Simulation summary

According to N12, TaNbBi2O10 in No. 38 has a mean high-frequency relative permittivity of 4.712 and a n_avg (long-wavelength limit, mean over directions) of 2.171. At the PET-MAD-S 1.6 (machine-learned potential) level, RbCdIrI3BrCl2 in No. 1 shows a Hill-averaged shear modulus GH of 5.75 GPa, an E_VRH of 15.29 GPa, a highest Gamma-point phonon wavenumber of the calculated cell of 308.5 cm⁻¹, an energy relative to the composition-weighted average of RbCdIrBr4Cl2 and RbCdIrI4Cl2 in their C2 forms of 1.057 meV/atom, a Poisson's ratio νH in the Hill approximation of 0.329 and a longitudinal wave speed cL in a polycrystal of 2.182 km s⁻¹. At the r²SCAN level, In5P3AsSb in No. 160 shows a mean atomic volume of 28.1 Å³ per atom. At the vdW-DF3-opt2 level, Na5NCl2 in No. 166 shows a formation energy per atom of -0.89 eV per atom. At the SOGGA11 level, TaAs in I41md (+1% uniaxial strain along [001]) shows a ΔE vs. the undeformed cell of 0.950 meV/atom and a uniaxial stress (tension positive) of 1.778 GPa. At the HSE level, MgCdH2O2F2 in Pm shows a computed minimum direct band gap of 4.793 eV. According to HSE, VPtO4 in No. 109 (remark: not the ground state) has a formation energy per atom of -1.57 eV per atom. According to GGA-PBEsol, GeInF5 in No. 15 (remark: doubtful: it relaxed to a cell whose proportions differ from the given one's by over 8%) has a conduction-band effective mass of 0.67 mₑ. According to DFT-LDA, PbSbTe3 in No. 11 has a formation energy per atom of -0.14 eV per atom. At the r2SCAN+SOC level, LaSe2 in Immm shows a formation energy per atom of -1.97 eV per atom. At the HSE level, SrCaAu2Zn in No. 44 shows a mean atomic volume of 25.2 Å³ per atom. At the PET-MAD-S 1.6 (machine-learned potential) level, CuInSiSe4 in No. 82 shows a mean atomic volume of 25.2 Å³ per atom. At the GGA-PBEsol level, Zr6Cr3Ir2Au in Cmmm (remark: without LO-TO splitting) shows a highest optical phonon frequency at Γ of 242 cm⁻¹. According to GGA-PBEsol, GaBiS2 in No. 13 (remark: without LO-TO splitting) has a highest optical phonon frequency at Γ of 344 cm⁻¹. According to HSEsol, W2IrRh in No. 123 (remark: without LO-TO splitting) has a highest optical phonon frequency at Γ of 210 cm⁻¹. At the GW (G0W0@HSE06) level, YInGa2N4 in No. 82 shows a computed minimum direct band gap of 2.793 eV.